Simulation summary

Q: What does LDA give for Na3RbF4 (Pm-3m)?
A: The electron band mass is 0.54 m0.

Task: estimate the WC result for Rb4LiF5 (R-3m).
Answer: electron band mass 0.49 m0